Simulation summary

| Compound | Symmetry | Case | Theory | Remark | Surface energy [J/m2] |
|---|---|---|---|---|---|
| ScPtGe(001) | Pnma | 7.4 Å film | r2SCAN+SOC | doubtful: it includes the strain energy of another functional's geometry | 1.74 |
| Ni5Ga2Sb(100) | I4/mmm | 7.5 Å film | LDA | doubtful: it includes the strain energy of another functional's geometry | 1.82 |